the reaction SiN(C(CH3)(NCH3))(CH3)* → Me-amd* + Si* on Ru(0001), Me-amd: N,N'-dimethylacetamidinate; r2SCAN+rVV10//rev-vdW-DF2 (remark: not checked against measurements); reaction energy relative to isolated adsorbed species, without coadsorbate interactions -0.23 eV
Si in Fd-3m, Se on Si's site at the extrinsic stacking fault on (111), charge 0, relative to its site in the bulk; HSE06 on r2SCAN geometries (VASP) (remark: not checked against measurements); E_seg (cubic stacking, 1.2 Å from the fault midplane) -0.094 eV; site energy at 2.0 Å from the fault center (hexagonal stacking) 0.054 eV; E_seg (cubic stacking, 5.1 Å from the fault midplane) -0.118 eV
molecular O₂ at an interstitial site in a-InGaZnO₄ generated with a cooling rate of 3 K/ps, at a site beside a void where it rests at charge 0 as a triplet O2 molecule, with O bonded to Zn at 2.25 Å, and O bonded to In at 2.52 Å; DD-PBE0 (remark: a learned potential made the glass; not checked against measurements, and a related check on crystals missed; one site in one model); (0/2−) transition level below the conduction band 1.12 eV; (0/1−) acceptor level below the conduction band 1.39 eV; (1−/2−) double acceptor level below the conduction band 0.86 eV
gaseous Mo(CF3)Cl5⁺, doublet, rearranged, cation of: pentachloro(trifluoromethyl)molybdenum; ωB97X-D3(BJ); zero-point vibrational energy (ZPVE) 0.607 eV
H interstitial in 1:4:1 (In:Ga:Zn) amorphous In-Ga-Zn oxide; HSE06 (relaxed in HSE06) (remark: a learned potential made the glass; not checked against measurements; the RPA puts such levels lower in energy); standard deviation σ of the site-resolved (+1/-1) charge-state transition levels (hydride centers only at charge -1) 0.26 eV
amorphous SiO₂ surface with Si-CH₃ species at an areal density of 4.1 nm⁻², surface Si atom (bonded to 2 O and C, and to O of the adsorbate; 1.8 Å below the adsorbate-free surface's top heavy atom) beside reacted hexafluoroacetylacetone (enol) (turned into C6H5F6O2 (with CH3 from the slab, on Si)), surface concentration Γ = 0.69 nm⁻²; PBEsol ΔSCF on r2SCAN+rVV10 geometries (remark: its lab check passed, but had no case like this; one small patch, and a learned potential made the glass; other products may be lower); binding energy Eb of the silicon 2p3/2 level with respect to the vacuum level of the surface without adsorbates (calibrated to one measured line) 107.30 eV; Si 2p3/2 CLS relative to the substrate component -0.54 eV
reaction BCl(OH)(g) → B(OH)(g) + Cl(g); B2GP-PLYP-D3(BJ)//ωB97X-D3(BJ) (remark: not checked against measurements); bond dissociation energy at 0 K 3.16 eV
Cl loss from cyclo[CH(SiCl₃)CHCHCHCH]* to the surface, giving cyclo[CH(SiCl₂)CHCHCHCH]* + Cl*, on Co/Si-terminated CoSi₂(110); rev-vdW-DF2; breaking Cl-Si bond distance at the TS 2.21 Å; imaginary frequency of the transition state (magnitude, rigid slab) 82 cm^-1; Bader charge on the adsorbate in the transition state (net) -1.38 e; ΔE_ZPE‡ for the forward reaction 0.01 eV
perovskite cell of 4 SrTiO₃ units with 1 of its titanium atoms replaced by zirconium, P1 phase, (001) film, biaxial strain of +2%, a ≤ b in pseudocubic notation; PBEsol on r2SCAN+rVV10 geometries (remark: this method missed its lab check; for one orientation of the dopants); optical dielectric constant ε_opt (E ∥ a) 5.35; high-frequency relative permittivity ε∞ in the b direction 5.35; optical permittivity ε∞ along c 5.55
4H-SiC, Ni replacing Si, 4H polytype, charge 0, spin 1, on the hexagonal site of Si, about Cs symmetry, nucleus: C with 4 Si at 1.88 to 1.89 Å, 4.75 Å from the atom with the most spin; HSE; ¹³C hyperfine A-tensor eigenvalue closest to zero 4.14 MHz; ¹³C hyperfine tensor eigenvalue with the second-largest absolute value 4.22 MHz; A(¹³C) principal value (largest in magnitude) 7.67 MHz; core-polarization contribution to the ¹³C isotropic hyperfine coupling constant -1.04 MHz
β-phase Ga₂O₃ (C2/m) doped on O sites to Cl/(Cl + O) = 1.67 at.% (9.5×10²⁰ Cl atoms/cm³), periodic array of neutral dopants, site beside 3 Ga (1 of them tetrahedral), at the undoped r2SCAN lattice, no spin-orbit coupling; LAK on r2SCAN geometries (remark: not checked against measurements); calculated EC − EV of the undoped host 3.245 eV
[CoF(OH)(H₂O)₄]+ in aqueous media, geometry: octahedral, multiplicity: 1; B3LYP-D4/C-PCM with no outer waters; harmonic frequency of the highest-energy normal mode 3791 cm^-1
clean (111) surface of copper, hexanethiol adsorbed, 0.88 nm² supercell, gas pressure 10 Pa; transition-state theory on optB88-vdW//r2SCAN+rVV10 (remark: not checked against measurements; crowded by its periodic images); log10 of the equilibrium fractional coverage by the intact molecule at 250 °C, ignoring reactions -2.6
amorphous In-Ga-Zn oxide (In:Ga:Zn = 2:3:1), In atom (with a share of the trapped electrons; neighbours O at 2.32, 2.38 and 2.38 Å; nearest metal In at 3.21 Å; 2.25 Å from the defect) at an O vacancy holding one H (charge -1; as H on metal; the missing O was bonded to 2 In and 1 Ga; nearest metals Ga at 1.8 Å, In at 2.2 Å, In at 2.2 Å, Ga at 3.4 Å and In at 3.5 Å); r²SCAN (remark: not checked against measurements; a learned potential made the glass; it may ionize in a larger cell; metals trap two of the electrons, and in HSE06 such forms are almost never as stable as charge +1; includes a lasting rearrangement of the glass; without the cell's charged background, about 0.2 eV higher per unit of positive charge; with the core hole its sign may differ); initial-state contribution to the In 1s binding energy shift from the average over In atoms in the defect-free film 0.10 eV; initial-state chemical shift of the In 1s XPS binding energy from the same atom's defect-free value -0.07 eV
substitutional defect Te_S in an unsupported 1T-HfS₂ sheet one monolayer thick; HSE (remark: such values missed their lab check); (2+/0) transition level above the valence band 0.18 eV; (2+/0) transition level below the conduction band 2.00 eV; position of the +2/0 defect transition level relative to E_vac -6.88 eV
clean monoclinic ZrO₂(1̄11) slab, surface Zr atom (bonded to 6 O, and to N of the adsorbate; 0.9 Å below the adsorbate-free surface's top heavy atom; one of 2 alike) beside intact adsorbed Hf(NMe2)4, surface concentration Γ = 0.75 nm⁻²; PBEsol ΔSCF on r2SCAN+rVV10 geometries (remark: its lab check passed, but had no case like this; its calibration, in a metal, may not carry over; less sure for a transition metal in a compound); binding energy Eb of the zirconium 3d5/2 level with respect to the vacuum level of the surface without adsorbates (calibrated to one measured line) 186.14 eV